First-principles data

Al2WCN2 [R3m] by r2SCAN → absolute reflectance anisotropy between polarizations at 555 nm 14 points
Mg₂Hf₆CN₇ [#225] by r2SCAN → absolute reflectance anisotropy between polarizations at 555 nm 0 points
Cs₂BaSb [#216] by r2SCAN → absolute reflectance anisotropy between polarizations at 555 nm 0 points
ordered NaW₀.₅Mo₀.₅O₃ [#225] by r2SCAN → absolute reflectance anisotropy between polarizations at 555 nm 0 points
Cu₃ZnS₃Cl [#160] by r2SCAN → absolute reflectance anisotropy between polarizations at 555 nm 28 points
Al₃CrZr₂₄N₃₂ [#221], wavelength: 555, thickness: 200 by r2SCAN → absolute reflectance anisotropy between polarizations at 555 nm 0 points
Ba₄Bi₃F₄ [#139] by r2SCAN+rVV10 → absolute reflectance anisotropy between polarizations at 555 nm 50 points
PbCuOSe [P4/nmm] by r2SCAN → absolute reflectance anisotropy between polarizations at 555 nm 6 points